DFT results

1. In2ScNaBr6 (R3): r2SCAN+rVV10 in-plane electron effective mass m*_ab 5.3 m₀, electron effective mass along the c axis 3.3 m₀
2. ZnBaSe2 (Pnma): r2SCAN+rVV10 absolute value of the nuclear quadrupole coupling constant of zinc 16.2 MHz, highest ν_NQR(Zn) 4.86 MHz
3. InAu4PdSr (I-4m2): r2SCAN NN Pd–In separation 2.69 Å, NN Au–Au separation 2.83 Å, NN Sr–Au separation 3.13 Å
4. Np2ONS (P3m1): r2SCAN oxygen electric field gradient (V_zz) 0.21 ×10²¹ V/m², asymmetry parameter of the electric field gradient at O 0.00, absolute value of the nuclear quadrupole coupling constant of oxygen 0.132 MHz, highest ν_NQR(O) 0.039 MHz, nitrogen electric field gradient (V_zz) -0.51 ×10²¹ V/m², asymmetry parameter of the electric field gradient at N 0.00
5. Ni2NbB2 (Cmc21): r2SCAN CIELAB lightness 78, CIELAB a* 1, b* 4, C*_ab 4
6. Ga3NiBa4 (Pmm2): r2SCAN imaginary part of the interband dielectric function at 0.5 eV 47, imaginary part of the interband dielectric function at 0.75 eV 24, imaginary part of the interband dielectric function at 1 eV 18, imaginary part of the interband dielectric function at 1.25 eV 17, imaginary part of the interband dielectric function at 1.5 eV 14, imaginary part of the interband dielectric function at 2 eV 14
7. Na2S3 (C2/c): r2SCAN E above hull 7 meV/atom, cohesive energy 3.02 eV/atom, calculated density 2.18 g/cm^3
8. BaFeRhAs2 (I-4m2): r2SCAN electron occupation of the 5p subshell per barium atom 6.0, barium 5p band centre (filled states only, Fermi level at zero) -14.13 eV, electron occupation of the 3d subshell per iron atom 6.7, iron 3d band centre (filled states only, Fermi level at zero) -3.03 eV, electron occupation of the 4d subshell per rhodium atom 8.4, rhodium 4d band centre (filled states only, Fermi level at zero) -3.00 eV
9. Zr3MoRh2 (P4/mmm): r2SCAN real part of the dielectric function at 633 nm 1.2, optical dielectric constant (imaginary part, 633 nm) 25
10. In2Ti3Sc3 (Pm): r2SCAN calculated VBM–CBM gap 0.00 eV
11. Ru5Zr2HfSi2 (P4/mbm): r2SCAN V/N 15.7 Å^3/atom
12. MnCoS3 (P-1): r2SCAN net spin moment 0.00 μ_B/atom